Calculated properties

[HSE06] diamond (carbon), As–vacancy pair (AsC–VC), lowest formation energy configuration for each q: (-/0) acceptor level above the valence band = 1.34 eV, pressure coefficient of the (0/-1) charge transition level with respect to the valence band edge = 0 meV/GPa, pressure coefficient of EC − ε(0/-1) = 6 meV/GPa